DFT results

1. HfO2, recoiling O atom, monoclinic baddeleyite structure, axes a < b < c, β = 99°, bonded to 3 Hf, 192-atom cell at 0 K, kicked along [-0.48 0.21 1], 46° from pointing at a bonded neighbour, on a line that passes 1.1 Å from the O atom 2.5 Å ahead, one trajectory after a recoil of 88.7 eV: HSE06 on r²SCAN geometries (remark: not checked against measurements) stored energy E_stored of the displacement damage after structural relaxation 5.19 eV
2. substitutional Al (for Sc) at the Al3Sc/wurtzite-AlN (111)/(000-1) coincidence interface, AlN N-terminated, antisite coverage of 1 per 1.16 nm², lattice matching 4:13 (surface cells), θ = 13.9°, ε(AlN) = 3.2%, 3.2%: DFT (PBEsol) (remark: not checked against measurements; an idealized interface, with no sites tried inside the AlN) energy change on moving the solute from a substitutional site in bulk Al3Sc to the most stable segregation site -1.59 eV
3. amorphous oxide with a metal composition of In:Ga:Zn = 1:1:2, In atom (bonded to 6 O; 3.91 Å from the defect) at interstitial H (charge -1; as H on metal; nearest metals Zn at 1.6 Å, In at 1.9 Å, Ga at 2.5 Å, Ga at 3.0 Å and Ga at 3.4 Å): LAK on r²SCAN geometries (remark: such values missed their lab check, which had only other elements; a learned potential made the glass; usually not the lowest form at this charge; includes a lasting rearrangement of the glass) indium-115 quadrupolar coupling C_Q 128 MHz
4. aqueous half-reaction [WO2Cl2(OH)2]²⁻ + e⁻ ⇌ [WO3Cl2]³⁻ + H2O: PBE0-D3(BJ)/SMD//B3LYP-D4 with no outer waters and a literature proton hydration energy (remark: the same calculation in ωB97M-V/SMD missed its lab check; the method's mean absolute error on like measurements is 0.38 V) standard electrode potential relative to the standard hydrogen electrode (SHE) -2.46 V
5. a Ge dangling bond (backed by three Ge) with added F near the interface of nitrided GeO2 on Ge(001), 0.9 Å into the Ge from interface 2: HSE06 hybrid DFT (remark: one site in one model; the site was built around H, so may be tight; a lower structure may be missing; not checked against measurements) reaction energy ΔE for passivation with a reservoir of F2 molecules (Fermi level in the middle of the germanium band gap, negative when exothermic) -3.26 eV, energy of passivation by HF with elimination of 1/2 H2 (EF midway between the Ge VBM and CBM, negative if exothermic) -0.36 eV
6. alpha-quartz GeO2 (P3121), V(Ge)-H(i) associate, charge -3, C1 symmetry, local vibrational mode: the 3rd highest of 3, mostly of atoms other than the defect's H, in a phonon gap: HSE06 at r²SCAN's lattice (remark: its lab check passed, but had no case like this) harmonic wavenumber for a supercell of 72 lattice sites with single-k-point sampling 817 cm⁻¹
7. bare wurtzite ZnO(10-10), ordered monolayer of the thiol C11H25NS (R-SH → RS* + H*, R = 11-aminoundecyl, H* on a surface anion): BEEF-vdW on rev-vdW-DF2 geometries (remark: not checked against measurements; a small difference, which magnifies errors) differential reaction energy per molecule from 2.98 to 3.98 molecules/nm² (negative = favorable) -2.1 eV, differential reaction energy per molecule from 3.98 to 4.47 molecules/nm² (negative = favorable) -1.7 eV
8. initially bare W(110), then modified (added F: 21.2 per nm²), recoil ejection of F from the surface, kick along the outward normal to the F atom, which has 1 F-W bond to the surface and is outermost, 0.85 nm² cell at 0 K, one trajectory after a recoil of 6.779 eV: r²SCAN molecular dynamics instantaneous Ek of F in the surface-normal direction at 6.86 fs 4.81 eV, instantaneous Ek of F in the surface-normal direction at 15.55 fs 2.73 eV, instantaneous Ek of F in the surface-normal direction at 27.18 fs 1.53 eV, instantaneous Ek of F in the surface-normal direction at 39.39 fs 1.09 eV, instantaneous Ek of F in the surface-normal direction at 56.79 fs 0.79 eV
9. alpha-Al2O3 (R-3c), interstitial Pt, in the lowest form on its migration path: DFT (PBEsol) (remark: depends on the cell's size; a rival form or path lies close; not checked against measurements) algebraically smallest eigenvalue of Pij, the elastic dipole tensor, in the 0 charge state (positive if the crystal expands) 28.2 eV, intermediate principal elastic dipole component, charge 0 (sign convention: positive = expansive) 34.0 eV, largest principal value of the elastic dipole tensor in charge state 0 (positive for lattice expansion) 43.8 eV
10. otherwise clean Si(001)-2×1, band of the Si-Cl stretch of Cl bonded to Si (one mode per cell) at the reacting site before the step Cl* + H* → HCl(g) (at neighbouring atoms of two dimers in one row (Si-Cl and Sn-H)), 2.4 nm² cell: rev-vdW-DF2 (remark: not checked against measurements) integrated IR absorption intensity per cell, polarised along the surface normal 27 km/mol
11. wurtzite AlN, Hf(Al)-Sc(Al) associate, charge 0, spin 1/2, about C1 symmetry, nucleus: Sc with 4 N at 2.05 to 2.11 Å, part of the defect and with the most spin: r²SCAN on HSE06 geometries (remark: not checked against measurements) ⁴⁵Sc quadrupolar coupling constant CQ 16.4 MHz
12. amorphous Zr2Al2O7, one Ar atom, at one cell's bottleneck, in a ring of 2 Al, 3 Zr and 5 O atoms, centred 1.29 Å from the nearest atom of the undisturbed glass, closest contact Ar to O 2.43 Å: r²SCAN+rVV10 (remark: not checked against measurements; a learned potential made the glass; bonds of the glass change; a lower path may be missing) ETS − E_gas for permeation (TS: highest point of the easiest path through the glass, gas: free-gas reference state) 5.69 eV, Ea for diffusion (highest transition state on the easiest route through the glass vs. the most stable site) 2.85 eV, change in the permeation barrier due to zero-point motion 0.04 eV
13. tetragonal HfSiO4 (I41/amd), P(Si)-V(Si) associate, charge 0, spin 1/2, about C1 symmetry, nucleus: Hf with 8 O at 1.96 to 2.41 Å, 3.18 Å from the atom with the most spin: HSE06 hybrid DFT (remark: the isotropic part lacks core polarization) ¹⁷⁷Hf Fermi contact hyperfine interaction -5.40 MHz, ¹⁷⁷Hf anisotropic hyperfine parameter b (A∥ = a + 2b) -0.23 MHz
14. CuCl (110) surface, reaction Cu(PMe3)2* + Cl* → Cu vacancy + CuCl(PMe3)2(g) at a top Cu atom (originally bonded to 3 Cl), surface unit cell of 1.60 nm²: r²SCAN+rVV10 (remark: not checked against measurements; a state may be metastable; the whole slab distorted, so it may not be the real surface) energy change on desorption of the etch product 2.18 eV
15. zinc on the aluminum site near the interface of a-Al2O3 on a-InGaZnO4, 2.0 Å into the amorphous Al2O3 from interface 2, at a site bonded to 4 O, Fermi level at the VBM of amorphous InGaZnO4, against hcp Zn and fcc Al: HSE06 hybrid DFT (remark: one site in one model; not converged with the cell's size; a hybrid's energy for a metal is a doubtful reference; not checked against measurements) formation energy, charge state +1 5.14 eV
16. B diffusion along the coincidence interface of Ru(0001) with β-Si3N4(0001), 25:3 lattice match, 30° rotation, strains of 2.6% and 2.6% in Si3N4: DFT (PBEsol) (remark: the same calculation in r2SCAN missed its lab check; an idealized interface) relative energy of substitutional B, referenced to the most stable B state there 0.93 eV, energy of the B interstitial relative to the lowest-energy B configuration there 0.00 eV
17. a free-standing (-111) film of 6 cation layers cut from monoclinic (P21/c) HfO2, with 2 H2O taken up on each face, doped with 2 Gd for Hf and 1 O vacancy per 44 Å² cell, dopants in the second cation layer: r²SCAN on r²SCAN+rVV10 geometries (remark: not checked against measurements) solution energy with chemical potentials set by bixbyite-type Gd2O3 and m-HfO2 0.555 eV per Gd
18. Al(C2H5)2(acac) adsorbed on the Al/Ru-terminated (110) surface of RuAl, acac: acetylacetonate: r²SCAN+rVV10//rev-vdW-DF2 (remark: the same calculation in rev-vdW-DF2 missed its lab check on binding energies; the slab's lower magnetic state isn't used) harmonic ΔG_ads at 200 °C, 10 Pa -1.19 eV, harmonic ΔG_ads at 300 °C, 10 Pa -0.84 eV, harmonic ΔG_ads at 400 °C, 10 Pa -0.50 eV
19. clean Cu(100) surface, band of the C-H stretch of CH3 bonded to N (2 modes per cell) at the reacting site after the step SiMe3(NMe2) → SiMe3* + NMe2*, 1.0 nm² supercell: r²SCAN+rVV10 (remark: such values missed their lab check in r2SCAN+rVV10; the product may have lower forms) harmonic vibrational frequency (intensity-weighted average) 2967 cm⁻¹, 0→1 transition wavenumber (Morse oscillator estimate) 2815 cm⁻¹, harmonic wavenumber after deuteration (H → D) 2190 cm⁻¹
20. (001)-oriented polar orthorhombic Hf0.5Zr0.5O2 (space group Pca2_1) between short-circuited oxygen-terminated IrO2(100) electrodes, 8 cation planes thick, ordered alloy, rutile IrO2 strained to fit the film, abrupt single-domain model, polarization counted from cubic fluorite, with 1/2 O added and 1/2 H added for each outermost cation at its top interface, polarized away from the top interface, planes counted from the interface that the polarization points away from: r²SCAN+rVV10 (remark: not checked against measurements) polar cation–anion offset (out of plane, cation plane no. 1) -0.09 Å, polar cation–anion offset (out of plane, cation plane no. 2) 0.19 Å, polar cation–anion offset (out of plane, cation plane no. 3) 0.17 Å, polar cation–anion offset (out of plane, cation plane no. 4) 0.19 Å, polar cation–anion offset (out of plane, cation plane no. 5) 0.19 Å, polar cation–anion offset (out of plane, cation plane no. 6) 0.18 Å
21. amorphous gallium-zinc oxide (1:5 Ga:Zn), O atom (neighbours Ga at 1.82 Å (which has 4 O), Zn at 1.94 Å (4 O), Zn at 1.96 Å (4 O)), melt-quench model no. 7, without defects, 1 eV smearing, energy calibration from the experimental ZnO peak position: r²SCAN with a full core hole (remark: such values missed their lab check; a learned potential made the glass) oxygen K-edge XAS onset (0.25 Mb cross-section threshold) 532.15 eV, O K-edge XAS intensity-weighted average energy (IWAE, 528–548 eV) 538.56 eV, location of the 1st of 4 maxima in the O K-edge absorption cross-section 534.2 eV, energy of the 2nd of 4 peaks in the O K-edge XANES 536.7 eV, energy position of peak 3 of 4 in the O K-edge absorption spectrum 542.9 eV, photon energy of the 4th of 4 absorption maxima at the oxygen K edge 546.0 eV
22. RuCl2(CO)3 adsorbed on Ru/Si-terminated CsCl-type RuSi(110) precovered with 5.1 Cl per nm², 0.97 nm² surface supercell: optB88-vdW//rev-vdW-DF2 (remark: the same calculation in rev-vdW-DF2 missed its lab check on clean surfaces; the surface itself rearranges; an adsorbed state may be short-lived) E_ads (negative if bound) -2.26 eV, change in adsorption energy relative to the clean surface (positive = weaker binding) 0.84 eV
23. amorphous oxide with a metal composition of In:Ga:Zn = 1:3:6, O atom (bonded to 1 In, 1 Ga and 1 Zn; 2.88 Å from the defect) at an O vacancy holding two H (charge 0; as two H on metals; the missing O was bonded to 2 Ga and 1 Zn; nearest metals Ga at 1.8 Å, Ga at 1.9 Å, Zn at 2.5 Å, Ga at 2.6 Å and Zn at 3.2 Å): LAK on r²SCAN geometries (remark: such values missed their lab check; a learned potential made the glass) ¹⁷O quadrupolar coupling constant C_Q 4.39 MHz
24. zinc-blende GaAs (F-43m), interstitial Rh, charge -1, atom: Ga with 4 As at 2.45 to 2.56 Å and 1 Rh at 2.47 Å, 2.5 Å from the defect: r2SCAN meta-GGA QTAIM atomic charge of Ga in the ground state 0.66 e, change in Ga Bader charge relative to the perfect crystal -0.01 e
25. bare rutile TiO2(110), ordered monolayer of the amine C6H7N (R-NH2 → RNH2*, R = phenyl), 5.23 molecules per nm², 2 per cell: r²SCAN+rVV10 on rev-vdW-DF2 geometries (remark: this kind of calculation missed its lab check; sensitive to the slab's thickness; such changes were mostly too negative; not every molecule is bonded to the surface) work function shift relative to the uncoated surface, from the vacuum potential step in the absence of band bending -0.64 eV
26. amorphous In-Ga-Zn oxide (In:Ga:Zn = 3:2:1), O atom (of a hydroxyl; neighbours Zn at 2.08 Å (which has 4 O), In at 2.15 Å (6 O), In at 2.32 Å (6 O); H at 0.999 Å; 1.0 Å from the defect) at interstitial H (charge +1; as a hydroxyl; nearest metals In at 2.5 Å, Zn at 2.5 Å, Zn at 2.8 Å, In at 2.9 Å and In at 3.0 Å): r2SCAN meta-GGA (remark: not checked against measurements; a learned potential made the glass; without the cell's charged background, about 0.2 eV higher per unit of positive charge; with the core hole its sign may differ) initial-state contribution to the O 1s binding energy shift from the average over O atoms in the defect-free film 0.83 eV, initial-state O 1s core-level binding energy shift relative to the same atom in the defect-free structure 1.06 eV
27. NH3* + F* → NH2* + HF* step on the (100) surface of Rh: optB88-vdW//rev-vdW-DF2 (remark: the same calculation in rev-vdW-DF2 missed its lab check; a lower minimum lies just before the saddle) ETS − EIS, with the reactants adsorbed separately as the initial state 0.68 eV
28. the first transition state in the aqueous cleavage of the Ge-Si bond of GeH(SiH3)(OH)-SiH3 (a cluster model of SiGe) by water (helped by NH3), 3 further explicit waters, etchant at 1 mol/L, associative path; at this point: Ge-O forms and H transfer: ωB97M-V/SMD//B3LYP-D4 WBI(Ge–Si_leaving) 0.97, IAO charge on the central Ge atom 0.47 e, net atomic charge of the leaving Si from IAO population analysis 0.41 e, forming-bond Ge–O Wiberg index 0.18
29. amorphous indium-gallium oxide (1:1 In:Ga), Ga atom (neighbours O at 1.85, 1.86 and 1.86 Å; nearest metal Ga at 3.05 Å; 1.95 Å from the defect) with the most spin in its sphere at an O vacancy holding one H (charge 0; as H on metal; the missing O was bonded to 2 In and 1 Ga; nearest metals Ga at 2.0 Å, In at 2.0 Å, In at 2.1 Å, In at 3.7 Å and Ga at 3.7 Å): LAK on r²SCAN geometries (remark: a learned potential made the glass; it may ionize in a larger cell; this form is never the stable one in HSE06) integrated s spin density within the atom's PAW sphere 0.151 electrons, spin-up minus spin-down p occupancy of the atom's PAW sphere 0.106 electrons, d-projected spin population within the atomic PAW sphere 0.003 electrons
30. orthorhombic ZrSi2 (Cmcm), Au(Zr) defect: optB86b-vdW on r²SCAN geometries (remark: not checked against measurements) dissolution energy of Au with elemental bulk Au and Zr as reference states 3.96 eV
31. rutile SnO2 (P42/mnm), Cr(Sn) defect, lowest-energy configuration for each charge state: r2SCAN meta-GGA (remark: the spin is unsure; not checked against measurements) E(+/0) - E_VBM 0.22 eV, linear pressure coefficient of ε(+1/0) − E_VBM 9 meV/GPa, pressure coefficient of the energy separation from the (+1/0) level up to the CBM 44 meV/GPa
32. HfZrO4 (Pc), La(Hf)-V(O) associate, polar orthorhombic phase, Hf and Zr in alternate (001) planes, charge -2, spin 1/2, on the O site with 2 Hf and 1 Zr at a mean 2.11 Å, about C1 symmetry, nucleus: Zr with 7 O at 2.04 to 2.33 Å, 6.19 Å from the atom with the most spin: PBEsol on HSE06 geometries (remark: hardly checked against measurements for such a metal; the orbital term is left out, and may be large; the isotropic part lacks core polarization) Zr-91 spin-dipolar hyperfine constant A_dip (A∥ = A_iso + 2A_dip) -3.29 MHz